We ran B3LYP on the sodium aluminum titanium oxide NaAlTi₇O₁₆ in Pmm2 and found that its static dielectric constant is 24.
We ran r2SCAN's bands fitted to HSE06's (with spin-orbit coupling) on the cadmium antimonide CdSb₂ in I4₁22 (temperature: 600, bands: hse06, carriers: holes, doping: 19) and found that its band gap of the bands used, in HSE06 with spin-orbit coupling is 0.34 eV.
We ran r2SCAN meta-GGA on the iron aluminum nitride FeAl₃N₄ in P6₃mc and found that its volume is 11 Å³/atom.
We ran Boltzmann equation in PET-OMat, on a structure that the potential relaxed and DFT didn't on the magnesium nickel oxide Mg₄NiO₅ in I4/mmm (temperature: 300) and found that its mean lattice thermal conductivity at 300 K by the Boltzmann equation in a learned potential is 21.29 W/(m K), its lattice thermal conductivity in its best direction at 300 K by the Boltzmann equation in a learned potential is 24.22 W/(m K), its lattice thermal conductivity in its worst direction at 300 K by the Boltzmann equation in a learned potential is 15.42 W/(m K), its ratio of the best direction's lattice thermal conductivity to the worst's at 300 K by the Boltzmann equation in a learned potential is 1.57, its mean lattice thermal conductivity with one isotope of each element at 300 K by the Boltzmann equation in a learned potential is 22.59 W/(m K) and its mean width of the phonons, as a share of their frequency, at 300 K by the Boltzmann equation in a learned potential is 1.10 %.
When the zinc hafnium titanium nitride Zn₂HfTiN₄ in Pm is calculated with r2SCAN meta-GGA, the electronic permittivity by r2SCAN is 8.79.
When intermetallic Ba₂PdCu in P6₃/mmc is calculated with r2SCAN+rVV10, the density is 5.11 g/cm³, the energy above competing phases is 13 meV/atom, the cohesive energy is 3.56 eV/atom and the states at Fermi level is 0.96 per eV per atom.
When Ga₆ON₅ in P3m1 (substrate: GaN(0001)) is calculated with r2SCAN meta-GGA, the strain at the best simple match to GaN(0001) is 0.7 %, the strain at the best match to GaN(0001) that keeps its symmetry is 0.7 %, the strain at the best simple match to GaN(0001) that keeps its symmetry is 0.7 % and the smallest cell that fits GaN(0001) within 2% is 9 Å².
We ran r2SCAN, of the electrons alone, at long wavelengths on Ge₅Si₃S₁₆ in P1 and found that its birefringence is 0.175 and its refractive index is 2.172.
We ran r2SCAN meta-GGA on the platinum gallium germanide Pt₂Ga₃Ge in Pnma and found that its net magnetic moment is 0.0 μB/atom.
We ran r2SCAN+rVV10 on MnAl2Sb2Te in P3m1 and found that its calculated band gap is 0.9 eV.
We ran r2SCAN meta-GGA on LaSn₃SiP₃S₁₂ in P1 and found that its shear modulus is 16 GPa and its Young's modulus is 40 GPa.
We ran r2SCAN+rVV10 on ZnIrSbSeS in Pca2₁ and found that its bulk modulus is 116 GPa.
We ran r2SCAN meta-GGA on tetragonal LaVO₄ and found that its net magnetic moment is 0.0 μB/atom.
We ran r2SCAN meta-GGA on the (10-10) surface of TiReC2 in P63/mmc and found that its work function is 4.6 eV.
When Al is calculated with r2SCAN meta-GGA, the share of the positive part of the expansion at 300 K that modes with a negative Grüneisen parameter cancel, by r2SCAN is 0.00 % and the mean linear thermal expansion at 300 K in the full quasi-harmonic approximation by r2SCAN is 18.6 10⁻⁶/K. In the lab, it shows a linear thermal expansion coefficient of 23.5 10⁻⁶/K (fcc, 273 to 373 K).
We ran r2SCAN's bands fitted to HSE06's (with spin-orbit coupling) on Te₈Se in C2 (temperature: 300, bands: hse06, carriers: holes, doping: 19) and found that its band gap of the bands used, in HSE06 with spin-orbit coupling is 0.75 eV.
We ran r2SCAN, quasi-harmonic to first order on AlAsO₄ in I4₁md and found that its mean linear thermal expansion at 300 K by r2SCAN is 6.0 10⁻⁶/K, its mean linear thermal expansion from 300 to 1000 K by r2SCAN is 8.0 10⁻⁶/K, its mean Grüneisen parameter at 300 K by r2SCAN is 1.32 and its thermal pressure coefficient at 300 K by r2SCAN is 3.93 MPa/K.
We ran Boltzmann equation in r2SCAN+U+rVV10 on the barium strontium nickel oxide Ba₂SrNi₃O₉ in R3̄c (temperature: 300) and found that its mean lattice thermal conductivity at 300 K by the Boltzmann equation in r2SCAN+U is 1.86 W/(m K), its lattice thermal conductivity in its worst direction at 300 K by the Boltzmann equation in r2SCAN+U is 1.57 W/(m K), its ratio of the best direction's lattice thermal conductivity to the worst's at 300 K by the Boltzmann equation in r2SCAN+U is 1.56, its mean width of the phonons, as a share of their frequency, at 300 K by the Boltzmann equation in r2SCAN+U is 3.79 % and its share of the lattice thermal conductivity that is tunnelling between modes at 300 K by the Boltzmann equation in r2SCAN+U is 25.19 %.
When the yttrium magnesium nitride Y₃MgN in Pm3̄m is calculated with r2SCAN meta-GGA, the volume is 23 Å³/atom.
When the zinc aluminum sulfide ZnAl₂S₄ in I4̄ is calculated with r2SCAN meta-GGA, the formation energy is -1.2 eV/atom.
When a (103)-oriented surface of osmium gallium aluminum germanide Os₃GaAlGe₃ in P4̄ is calculated with r2SCAN meta-GGA (remark: may be polar), the surface energy is 1.8 J/m2.
When Li2RhIr in P-6m2 is calculated with r2SCAN+rVV10 (remark: the magnetic order is undecided), the largest atomic moment is 0.33 μB, the magnetisation is 0.06 T, the size of the spin polarisation at Fermi level is 18 % and the lead of parallel spins over the best other order is 0.0 meV per magnetic atom.
We ran r2SCAN+rVV10 on the (1-11) surface of LiAgTe6 in P1 and found that its surface energy is 0.3 J/m2.
When Li3Mn3Sn2 in P-3m1 is calculated with r2SCAN meta-GGA, the largest atomic moment is 4.07 μB, the magnetisation is 0.00 T, the size of the spin polarisation at Fermi level is 0.00 % and the lead of parallel spins over the best other order is -76 meV per magnetic atom.
We ran r2SCAN+rVV10 on the (20-21) surface of Mo5Ru in P-3m1 and found that its surface energy is 3.3 J/m2.
We ran HSE06 hybrid DFT on IrPTe in Pbca and found that its calculated least direct gap is 1.59 eV.
When CaHf₅TiTaCo₇Sb₇As in R3m (temperature: 300) is calculated with Boltzmann equation in PET-MAD, on a structure that the potential relaxed and DFT didn't, the mean lattice thermal conductivity at 300 K by the Boltzmann equation in a learned potential is 5.90 W/(m K), the lattice thermal conductivity in its best direction at 300 K by the Boltzmann equation in a learned potential is 7.78 W/(m K), the lattice thermal conductivity in its worst direction at 300 K by the Boltzmann equation in a learned potential is 2.12 W/(m K), the ratio of the best direction's lattice thermal conductivity to the worst's at 300 K by the Boltzmann equation in a learned potential is 3.67, the mean lattice thermal conductivity with one isotope of each element at 300 K by the Boltzmann equation in a learned potential is 5.93 W/(m K) and the mean width of the phonons, as a share of their frequency, at 300 K by the Boltzmann equation in a learned potential is 0.75 %.
When the iron gallium rhodium oxide FeGaRh₂O₆ in R3 (start: r²SCAN) is calculated with DFT (r2SCAN), the band gap of the r2SCAN run from which G0W0 starts is 1.14 eV.
When the mercury cadmium iodide HgCdI₄ in P2/m is calculated with at 0 K, the Pockels tensor, the largest clamped Pockels coefficient r is 0.00 pm/V, the largest clamped n³r over the permittivity along the field is 0.00 pm/V and the clamped n³r in the best direction is 0.0 pm/V.
When the technetium silicide Tc₅Si₃ in P6₃/mcm (spin-orbit: if heavy) is calculated with isotropic Eliashberg theory in r2SCAN, the superconducting temperature by isotropic Eliashberg theory is 1.2 K.
We ran r2SCAN+rVV10 on SiO(SO₃) in P2₁/c and found that its volume is 14 Å³/atom.
We ran r2SCAN+U on the nickel oxide Ni₉O₁₄ in P1̄ and found that its volume is 10 Å³/atom.